Computed values

At the DFT (r2SCAN) level, Zn₂Mg₂Ca₃ (C2/m) shows an absorption of a small sphere in water (400 to 700 nm) of 32 μm²/μm³ and an absorption of a small sphere in water (700 to 1350 nm) of 3.5 μm²/μm³.
According to DFT (r2SCAN), Cu₂Pt₈Mn (C2/m) has a calculated band gap of 0.00 eV.